{"formula": "amorphous HfO2", "case": "reaction Hf-O + HCl → Hf-Cl + H-O of one molecule with one Hf-O bond, at one 2.1 Å bond picked as typical, with the attacked Hf bonded to 7 O, and the leaving O to 3 Hf at angles of 110° and 118° to the bond", "xc": "PBE0-D3(BJ) on r2SCAN+rVV10 geometries", "remark": "the same calculation in r2SCAN+rVV10 missed its lab check on reaction energies; a learned potential made the glass; other bonds change too; the search is unsure in glasses with a metal; the molecule falls apart with no barrier; the attacked bond doesn't fully break", "ΔE_rxn (vs. free molecule + empty glass, negative = favourable) [eV]": 1.40}
{"formula": "the reaction CH2CCHC* → CHCCHC* + H* on Ru(0001)", "xc": "rev-vdW-DF2", "remark": "not checked against measurements", "reaction energy relative to isolated adsorbed species, without coadsorbate interactions [eV]": -0.27}
{"formula": "bare Mo(110)", "case": "reaction C2H5O* + H2O → EtOH + OH* at a full inhibitor layer of ethanol (bound by EtOH → C2H5O* + ½ H2; 5.9 per nm²), 1.54 nm² cell", "xc": "optB88-vdW//r2SCAN+rVV10", "remark": "r2SCAN+rVV10 missed its lab check on layers' densities and losses; the reference surface relaxed to a lower form", "ΔE, separated reactants → adsorbed products [eV]": -0.56, "reaction energy from the separated reactants to the separated products [eV]": 0.31, "reaction energy from the separated reactants to the separated products, with the surface annealed [eV]": 0.13, "reaction energy for desorption of the gaseous product [eV]": 0.87}
{"formula": "elementary step CCHCC* + * → CCHC* + C* on Rh(211)", "xc": "RPBE//rev-vdW-DF2", "remark": "not checked against measurements", "reaction energy relative to isolated adsorbed species, without coadsorbate interactions [eV]": -0.64}
{"formula": "hfac* → CF₃C(O)CC(CF₃)O* + H* on the Ir(111) surface", "case": "hfac: hexafluoroacetylacetonate", "xc": "rev-vdW-DF2", "remark": "not checked against measurements", "reaction energy relative to isolated adsorbed species, without coadsorbate interactions [eV]": -0.09}
{"formula": "the reaction HCN* → CN* + H* on Si-terminated CoSi2(111)", "xc": "optB88-vdW//rev-vdW-DF2", "remark": "not checked against measurements", "reaction energy relative to isolated adsorbed species, without coadsorbate interactions [eV]": 0.30}
{"formula": "clean Si(001)-(2×1) apart from the reaction site", "case": "reaction Br* + H* → HBr(g) (recombinative desorption) at the two atoms of one dimer (Si-Br and Ge-H), 2.36 nm² supercell", "xc": "HSE06-D3(BJ)//r2SCAN+rVV10", "remark": "not checked against measurements", "overall reaction energy, products separated [eV]": 2.54}
{"formula": "amorphous SiO₂ surface bearing 4.1 OH groups per nm²", "case": "reaction O-[C3H9Si]* + Ir(acac)3 → O-Ir(acac)2* + [C3H9Si]acac (Ir(acac)3 = tris(acetylacetonato)iridium) at a full inhibitor layer of (dimethylamino)trimethylsilane (bound by SiMe3(NMe2) + H* → SiC3H9* + C2H7N; 2.8 per nm²), less one molecule per cell,, surface cell area 1.45 nm²", "xc": "r2SCAN+rVV10", "remark": "not checked against measurements; one patch of a glass that a learned potential made; the slab has a lower form", "ΔE, separated reactants → adsorbed products [eV]": 1.64, "reaction energy from the separated reactants to the separated products [eV]": 2.37}